crystal & space group & case & theory & result \\
\hline
(C$_2$H$_6$)(CH$_4$)(HCl)$_2$(PBrF$_2$) & P1 & (210) slab & r2SCAN+rVV10 & γ$_{surf}$ 0.08 J m⁻² \\
Li$_2$LuYFe$_2$H$_{12}$ & P$\bar{4}$m2 & - & r2SCAN & ΔH$_f$ -0.40 eV atom⁻¹ \\
La$_3$Cu$_3$Bi$_4$ & I$\bar{4}$3d & temperature: 900, bands: hse06, carriers: holes, doping: 19 & perturbation theory (r2SCAN) & high-frequency dielectric constant used as input to AMSET 25.4 \\
Ba$_2$ZrWO$_6$ & Fm$\bar{3}$m & - & r2SCAN & optical transmission window width above the lowest-energy plasmon 0.00 eV; chroma √(a*² + b*²) 14; CIE 1976 lightness (L*) 36; a* (CIE 1976 L*a*b*) 9; CIE b* -11; lowest plasma energy ħω_p over all polarisations 0.77 eV \\
La$_6$MoO$_{12}$ & R$\bar{3}$ & - & r2SCAN's bands fitted to HSE06's (with spin-orbit coupling) & E$_{CBM}$ − E$_{VBM}$ of the bands used (HSE06+SOC) 3.89 eV \\
K$_8$Bi$_3$Ta$_5$O$_{24}$ & Pm$\bar{3}$m & - & r2SCAN & ΔH$_f$ -2.29 eV atom⁻¹ \\
Al$_2$PS & P4/mmm & - & r2SCAN & net magnetic moment μ 0.00 μB per atom \\
triclinic niobium trisulfide & - & - & r2SCAN+rVV10 & bulk modulus 47 GPa \\
BeSiP2 & P-4m2 & - & G0W0@r2SCAN & calculated G0W0+SOC direct band gap 1.97 eV; calculated energy difference between the lowest direct and fundamental quasiparticle gaps (G₀W₀ including spin–orbit coupling) 0.00 eV \\
Mn3ScO6 & P1 & - & HSE06 & calculated minimum vertical gap between the valence and conduction bands 2.53 eV \\
HfNb$_6$Mo$_5$ & P3m1 & - & r2SCAN & atomic volume 17.1 Å3/atom \\
Bi$_2$Ge$_4$Se$_7$ & Cm & - & r2SCAN+D4 & calculated density 6.33 g/cm³; formation energy ΔE$_{cp}$ relative to the most competing phases 38 meV atom⁻¹ \\
LiCuS$_2$ & Pnnm & - & r2SCAN & atomic volume 16.6 Å3/atom \\
Ca$_2$H$_2$O & P$\bar{3}$m1 & - & HSE06 & calculated bandgap energy 3.20 eV \\
Ta$_3$SeS$_8$ & P2$_1$/m & - & vdW-DF-cx & atomic volume 18.1 Å3/atom \\
Ti4SnTe & I4mm & - & r2SCAN+rVV10 & atomic volume 19.0 Å3/atom \\
SiAs4S8 & I-4 & carriers: holes & PBEsol, with the gap widened to HSE06's & high-frequency dielectric constant with the band gap corrected to the HSE06 value 5.1; static dielectric constant with the band gap corrected to the HSE06 value 8.0 \\
Ba6Gd2Te3O18 & P-3 & - & HSE06 & calculated minimum vertical gap between the valence and conduction bands 4.61 eV \\
Mo$_2$O$_6$·H$_2$O & Cm & - & r2SCAN & bulk modulus 48 GPa \\
Ba$_2$Bi$_6$O$_8$Se$_3$ & P$\bar{4}$m2 & - & BEEF-vdW & ΔH$_f$ -1.34 eV atom⁻¹ \\
Si$_3$As$_2$S$_3$ & Imm2 & - & r2SCAN+rVV10 & calculated minimum vertical gap between the valence and conduction bands 1.21 eV \\
(001)-oriented Ga$_3$OCl$_5$ surface & P$\bar{1}$ & - & r2SCAN & E$_{vac}$ − E$_{VBM}$ 7.22 eV \\
1T-hafnium disulfide & - & carriers: electrons & a thermal average over PBEsol's bands (fitted to HSE06's) & HSE06 conductivity effective mass of electrons 0.630 m_e \\
YZnAsO & R$\bar{3}$m & - & r2SCAN+rVV10 & calculated density 5.92 g/cm³; formation energy ΔE$_{cp}$ relative to the most competing phases 14 meV atom⁻¹; E$_{coh}$ 5.04 eV atom⁻¹ \\
CsNa$_2$Mo$_3$O$_6$ & P$\bar{3}$m1 & - & r2SCAN+U & net magnetic moment μ 0.00 μB per atom \\
GaRh$_3$O$_6$ & R$\bar{3}$ & - & r2SCAN & shear modulus G 102 GPa; tensile modulus 268 GPa \\
Tl$_2$AgBrCl$_2$ & Cmmm & - & r2SCAN & calculated bandgap energy 2.46 eV \\
Bi$_3$ZnGe$_3$As$_5$O$_{24}$ & P3 & temperature: 300 & Boltzmann equation in the hybrid HSE06 & average κ$_L$ at 300 K (HSE06, BTE) 4.75 W/mK; κ$_L$ along the lowest-κ direction at 300 K (HSE06, BTE) 2.18 W/mK; HSE06 Boltzmann-transport lattice thermal conductivity anisotropy (highest/lowest direction) at 300 K 2.78; average phonon linewidth-to-frequency ratio at 300 K from the Boltzmann transport equation with HSE06 1.30 %; wave-like tunneling fraction of κ$_L$ at 300 K from the Boltzmann transport equation with HSE06 11.93 % \\
LiGdTi$_2$O$_6$ & Cmc2$_1$ & - & derived from displacements and Berry phases for the dielectric response (r2SCAN) & average frequency ω$_{avg}$ of the polar lattice vibrations 135 cm-1 \\
BaTiWCo2SiAs2 & P3m1 & temperature: 300 & Boltzmann equation in PET-MAD, on a structure that the potential relaxed and DFT didn't & directionally averaged lattice contribution to the thermal conductivity at 300 K (MLFF + BTE) 6.75 W/mK; κ$_{ph}$ at 300 K along the most thermally conductive direction, from the BTE using a machine learning potential (MLP) 8.41 W/mK; lattice contribution to the thermal conductivity at 300 K, minimized over direction (Boltzmann equation, ML interatomic potential) 3.42 W/mK; lattice thermal conductivity anisotropy ratio κ$_{max}$/κ$_{min}$ at 300 K (BTE, machine-learned potential) 2.46; κ$_L$,avg (300 K, isotopically pure, BTE, MLIP) 6.80 W/mK; phonon ⟨Γ/ω⟩ at 300 K (MLIP, BTE) 0.74 % \\
(0001)-oriented LiGa$_2$ surface & P6$_3$/mmc & another termination & r2SCAN & γ$_{surf}$ 0.57 J m⁻² \\
Mg$_4$Hg$_2$Si & P4/mmm & - & r2SCAN, from the optical spectrum & free-carrier plasma frequency ω$_p$ 5.46 eV \\